Task: estimate the rev-vdW-DF2 result for the band of the symmetric N-C stretch of CH3 bonded to N (2 modes per cell) at the reacting site after the step O-SiMe3* + ZrCp(NMe2)3 → O-Zr(C5H5)(NMe2)2* + SiMe3(NMe2) (earlier: SiMe3(NMe2) binds at O-H and loses NMe2 as HNMe2) on SiO2(101) (α-cristobalite, 4.9 single silanols/nm²) (1.6 nm² cell) (remark: not checked against measurements; the product may have lower forms).
Answer: absolute IR intensity A per cell (E-field perpendicular to the surface) 17 km/mol